Crystal & Space group & Case & expt. & Functional & Result \\
\hline
lanthanum magnesium telluride (La$_2$Mg$_2$Te$_5$) & R$\bar{3}$m & - & - & r2SCAN+rVV10 & theoretical lowest direct bandgap 1.67 eV \\
zinc rhodium oxide (Zn$_2$RhO$_4$) & Imma & no spin & - & DFT (r2SCAN) & theoretical density 6.52 g/cm^3; cohesive energy (E$_{coh}$) 4.10 eV per atom; electronic DOS g(E$_F$) 0.731 per eV per atom \\
mercury nickel selenide (HgNiSe$_2$) & R$\bar{3}$m & - & - & r2SCAN+rVV10 & E$_f$ -0.25 eV per atom \\
niobium oxide (NbO$_2$) & I4$_1$/amd & - & NbO2 (I41/a): formation enthalpy = -194 kcal/mol (298 K) & r2SCANh & E$_f$ -2.71 eV per atom \\